With r2SCAN, we obtain for Cs3Cu2O4 in Cmcm a volume per atom of 20.3 Å3/atom.